crystal & symmetry & system & method & result \\
\hline
MgZnSi2P4 & I-4 & - & DFT-r2SCAN & volume 19.8 Å^3/atom \\
TiRh5 & Cmmm, No. 65 & at p = 15 GPa & DFT-r2SCAN & first-shell Ti bond distance (max.) 2.659 Å; volume strain εV -4.991 % \\
Ca2N2Cl & C2/c & - & DFT-PBEsol & ΔEf -1.32 eV/atom \\
Mg2HfZr3In6 & I4mm & - & DFT-PBEsol & min. optical phonon freq. at Γ (imag. as negative) 47.04 cm⁻¹ \\
Hf3Pd & P4/mmm, No. 123 & - & DFT-r2SCAN & ΔEf -0.35 eV/atom \\
In6PSb5 & Pmm2, No. 25 & - & DFT-r2SCAN & volume 33.5 Å^3/atom \\
CdInSbSe & R3m, No. 160 & - & DFT-r2SCAN & Voigt–Reuss–Hill shear modulus 19.36 GPa; Hill Young's modulus EH 50.93 GPa; single-crystal elastic constant C11 76.84 GPa; single-crystal elastic constant C12 32.35 GPa; single-crystal elastic constant C13 28.50 GPa; single-crystal elastic constant C33 81.45 GPa \\
MoWN4 & Pmm2, No. 25 & - & DFT-PBEsol & volume 9.4 Å^3/atom \\
TiSiO4 & P2/c, No. 13 & - & DFT-PBEsol & ΔEf -2.91 eV/atom \\
In5Al2As5Sb2 & R3m, No. 160 & - & PET-MAD-S 1.6 (machine-learned potential) & ΔEf -0.36 eV/atom \\
Ta3V2 & Fmmm & - & DFT-PBEsol & a-axis lattice constant 4.461 Å; b-axis length 4.463 Å; cell parameter along the c axis 15.89 Å; mass density 13.53 g cm⁻³; ⟨dNN⟩ 2.708 Å; average distance between Ta and its 8 nearest neighbours 2.757 Å \\
WTi5 & R32, No. 155 & - & DFT-r2SCAN & ΔEf 0.09 eV/atom \\